First-principles data

Q: What does DFT (r2SCAN) give for Sr4Ti3GeO12 in P4/mnc?
A: The average volume per atom is 11.7 Å3/atom.

Task: estimate the r²SCAN+rVV10 result for Cd4Te2SeS in I-42m.
Answer: total magnetic moment per atom 0.00 μB per atom

Measurements on As2Te3 (monoclinic, C2/m) find a formation enthalpy of -37.7 kJ/mol (298.15 K).
Q: What does r²SCAN+rVV10 give for beta′-arsenic telluride?
A: The heat of formation is 0.01 eV atom⁻¹.

As measured, Ca2ZnSi2O7 (P-421m) has a density of 3.4 g/cm³ (hardystonite, natural mineral, from specific gravity).
Task: estimate the DFT (r2SCAN) result for Ca₂ZnSi₂O₇ in No. 113.
Answer: ρ 3.42 g cm⁻³ and cohesive energy of the solid 5.90 eV atom⁻¹

Task: estimate the DFT (r2SCAN) result for the Nb-Mn-Fe compound Nb₄Mn₃Fe in No. 229.
Answer: B_0 221 GPa

Task: estimate the r²SCAN+rVV10 result for Na4MgGa2SnO8 in P2/m.
Answer: average volume per atom 10.6 Å3/atom

Q: What does r²SCAN+rVV10 give for CsAgHfTe3 in Cmcm?
A: The heat of formation is -0.89 eV atom⁻¹.

Task: estimate the r²SCAN+rVV10 result for gold niobium sulfide (AuNb₇S₁₆) in No. 13 (remark: the magnetic order is undecided).
Answer: largest atom-resolved magnetic moment 0.40 μ_B, magnetic polarization J 0.00 T, absolute value of the spin polarization at E_F 0.00 % and lowest energy among non-FM spin configurations, referenced to FM -2 meV per magnetic atom